Compound & Space group & System & Method & Remark & Result & experimental value \\
\hline
Bi-IV & Cmce & biaxially strained by -0.75% in the (010) plane & HSE & - & calculated E$_{g}$ 0.0 eV & Bi (phase not stated): band gap = 0.8 eV (monolayer, planar honeycomb bonded to SiC(0001), topologically nontrivial gap) \\
Bi$_{3}$NbO$_{7}$ (bismuth niobium oxide) & C222$_{1}$ & - & GGA-PBEsol & doubtful & hole conductivity effective mass (directional harmonic mean) 1.196 m0 & - \\
triclinic H2AlCl5 & No. 1 & - & r2SCAN+D3(BJ) & - & ΔE$_{f}$ -1.2 eV per atom & - \\
Mg$_{2}$YSbO$_{6}$ & R3 & applied [0001]–[1$\bar{1}$00] shear of +1.2% & HSE06+BSE & - & binding energy of the first direct exciton 0.741 eV; lowest dipole-allowed exciton energy 4.989 eV; n(589 nm) with excitonic effects 1.961 & - \\
MoAs$_{2}$ (molybdenum arsenide) & C2/m & biaxially strained by +2% in the (010) plane & PET-MAD-S 1.6 (machine-learned potential) & - & E(ε) − E(0) 10.25 meV per atom; average in-plane stress (σ$_{xx}$ + σ$_{yy}$)/2 (tensile > 0) 4.552 GPa & - \\
In$_{2}$Ga$_{3}$AlAs$_{6}$ (indium gallium aluminum arsenide) & C222 & biaxially strained by +1.5% in the (001) plane & TM & - & calculated E$_{g}$ 0.5 eV & - \\
CdSnAs2 & Ama2 & - & WC & - & ΔE$_{f}$ -0.1 eV per atom & CdSnAs2 (I-42d): formation enthalpy = -60.7 kJ/mol, or -0.157 eV/atom \\
NbMoSeTe3 & P-6m2 & -0.75% uniaxial strain along [1-100] & r2SCAN+rVV10 & - & average transverse strain 0.199 % & - \\
Co-Pd-Ni compound Co$_{2}$Pd$_{4}$Ni$_{3}$ & C2/m & - & GGA-PBEsol & - & N(E) within ~0.2 eV of E$_{F}$ 1.209 states/eV per atom; degree of spin polarisation around E$_{F}$ -72.38 %; largest atomic spin magnetic moment 1.878 Bohr magnetons & - \\
Sr$_{3}$Mg$_{2}$Ag$_{2}$As$_{4}$ (strontium magnesium silver arsenide) & P$\bar{3}$m1 & - & r²SCAN & - & effective mass of electrons 0.06 m0 & - \\
Hf-Pd-Cu compound HfPdCu & I4mm & - & BEEF-vdW & - & ΔE$_{f}$ -0.5 eV per atom & - \\
La4InGaN2 & P-6m2 & on the lattice of Sc4InGaN2 & MACE-MPA-0 (machine-learned potential) & - & C44 95.67 GPa; ν$_{VRH}$ 0.447; polycrystalline longitudinal elastic wave velocity v$_{l}$ 5.626 km s⁻¹; polycrystalline shear wave velocity 1.741 km s⁻¹; Θ$_{D}$ (elastic) 231.3 K & - \\
BaSrRhH$_{5}$ (barium strontium rhodium hydride) & Imm2 & -2.4% strain applied along the [100] axis & EV93 & doubtful & hole conductivity effective mass (directional harmonic mean) 3.869 m0 & - \\
KAlO2 & Pbca & -1.6% biaxial strain in the (001) plane & HLE16 & - & calculated E$_{g}$^dir 6.240 eV & - \\
CsRb$_{4}$CuSb$_{2}$ (cesium rubidium copper antimonide) & R$\bar{3}$m & applied [0001]–[1$\bar{1}$00] shear of +0.75% & GGA-PBEsol & - & E(ε) − E(0) 0.013 meV per atom; τ 0.014 GPa & - \\
Ca-Mg-Rh compound Ca$_{2}$MgRh$_{2}$ & Immm & - & r²SCAN & - & Θ$_{D}$ (elastic) 298.9 K & - \\
ZrTaS$_{2}$Te$_{2}$ & P3m1 & - & HSE06+D3(BJ) & doubtful: it includes the strain energy of another functional's geometry & ΔE$_{f}$ -1.0 eV per atom & - \\
As$_{2}$Se$_{3}$ & C2/m & at p = 4.5 GPa & HSE06+D3 & - & effective mass of electrons 0.20 m0 & As2Se3 (phase not stated) at ambient pressure: electron mass = 0.36 m_e \\
LaMn3O4 & Pm-3n & - & HSE & - & frequency of the lowest Γ-point optical mode (negative values denote imaginary frequencies) -153.2 cm⁻¹ & - \\
InAlS2 & C2/c & on the lattice of InAlSe2 & GGA-PBEsol & - & average distance from each atom to its closest neighbor 2.461 angstrom; mean S-site bond distance (CN = 2) 2.295 angstrom & - \\
ordered Nb$_{0.75}$Ta$_{0.25}$Mo & P4/mmm & - & MACE-MPA-0 (machine-learned potential) & - & atomic volume 17 Å³ per atom & - \\
Ba$_{2}$Zn$_{2}$AsSbF$_{2}$ & P4mm & - & HSE & - & calculated E$_{g}$ 0.5 eV & - \\
RuPd2NiSi4 & Pm & -0.5% uniaxial strain along [010] & HSE & - & calculated E$_{g}$ 0.0 eV & - \\
SmRuGe (samarium ruthenium germanide) & P4/nmm & - & r²SCAN & - & calculated E$_{g}$ 0.0 eV & - \\